DFT results

We ran optPBE-vdW on HfV$_{2}$CN$_{2}$ (space group I4mm) and found that its average volume per atom is 10 Å3/atom. When Cd5ZnSSe5 (space group R3) is calculated with Stillinger-Weber (force field) (remark: without LO-TO splitting), the top zone-centre optical mode is 355 cm^-1. When TaMnCoAl (space group F-43m) is calculated with DFT-r2SCAN, the E$_{form}$ is -0.3 eV per atom. We ran r2SCAN+SOC on Pt (space group Fm-3m) (+2.25% biaxial strain in the (111) plane, other dimensions held) and found that its in-plane ρ$_{0}$ × λ (⊥ c) is 4.878 10⁻¹⁶ Ω m², its ρ$_{0}$ × λ (∥ c) is 4.250 10⁻¹⁶ Ω m², its elastic strain energy is 25.77 meV/atom and its mean in-plane stress (negative in compression) is 11.19 GPa. When K$_{4}$Au$_{4}$Se$_{2}$TeS (space group Imm2) is calculated with DFT-PBEsol, the hole effective mass (harmonic mean over directions) is 0.696 mₑ. We ran DFT-HSE06 on Nb$_{3}$W$_{5}$ (space group I-4m2) and found that its DOS near E$_{F}$ (about ±0.2 eV) is 0.407 states/eV per atom. We ran SOGGA on AlNbO4 (space group P2/c) and found that its E$_{form}$ is -2.9 eV per atom. We ran WC on La2YFe3Si6 (space group C2/m) and found that its E$_{form}$ is -0.7 eV per atom. We ran PET-OMat-S (machine-learned potential) on NbNiCo4 (space group F-43m) and found that its polycrystalline longitudinal sound velocity is 5.664 km/s, its transverse sound velocity v$_{t}$ of the polycrystalline aggregate is 2.910 km/s and its Debye temperature from elastic constants is 423.4 K. When CsKAs2O4 (space group C2) (on the lattice of CsKSb2O4) is calculated with r2SCAN+D3(BJ), the average high-frequency dielectric constant is 2.962 and the zero-frequency electronic refractive index (directional average) is 1.721. We ran DFT-PBEsol on gray tin (tin) and found that its DOS near E$_{F}$ (about ±0.2 eV) is 0.071 states/eV per atom. We ran DFT-r2SCAN on SrLu$_{2}$S$_{2}$H$_{4}$ (space group I4/mmm) (-0.5% uniaxial strain along [100]) and found that its lowest optical phonon frequency at Γ (imaginary shown as negative) is 71.38 cm^-1.